First-principles data

Cu4Si2Ti3 (P-62m, no. 189) | r2SCAN (remark: doubtful) | electrical resistivity at 300 K: 73.8 μΩ-cm